Simulation summary

Crystal	Space group	Theory	Result
Mg2Pt	Pnma	r²SCAN	reflectivity at 450 nm 59 %; reflectivity at 550 nm 73 %; reflectivity at 633 nm 74 %; reflectivity at 650 nm 75 %
NbVWRu	F-43m	r²SCAN	imaginary part of the dielectric constant due to interband transitions at 3 eV 25; imaginary part of the dielectric constant due to interband transitions at 5 eV 16
ZnAu2(SO4)4	Fdd2	r²SCAN	formation enthalpy -1.12 eV/atom
Hf2FeAg	P4/mmm	r²SCAN	real part of the dielectric constant at a wavelength of 633 nm 0.93; imaginary part of the dielectric constant at a wavelength of 633 nm 15
Sr3AgO4	P4/mmm	r²SCAN	average atomic basin volume of silver from Bader analysis 17.6 Å^3; average atomic basin volume of strontium from Bader analysis 16.5 Å^3; average atomic basin volume of oxygen from Bader analysis 15.5 Å^3
Hg3S2I2	Imma	r²SCAN+rVV10	elastic constant C11 30.2 GPa; elastic constant C12 20.6 GPa; elastic constant C13 22.2 GPa; elastic constant C22 25.2 GPa; elastic constant C23 18.7 GPa; elastic constant C33 29.1 GPa
CsKThBr6	P-31c	r²SCAN+rVV10	average atomic basin volume of cesium from Bader analysis 40.0 Å^3; average atomic basin volume of potassium from Bader analysis 22.4 Å^3; average atomic basin volume of thorium from Bader analysis 21.3 Å^3; average atomic basin volume of bromine from Bader analysis 45.3 Å^3
Cs2LiNpCl6	Fm-3m	r²SCAN+U	formation enthalpy -2.33 eV/atom